First-principles data

PBE0-D3(BJ) run on gas-phase reaction InMe2(CF3) → InMe(CF3) + Me (remark: not checked against measurements) finished: bond dissociation enthalpy at 298 K = 258.1 kJ/mol, reaction entropy at 298 K and 1 bar = 139 J/(mol K)